[MACE-MPA-0 (machine-learned potential)] Ni2PdCuSn4 (P-3m1): bulk modulus = 90 GPa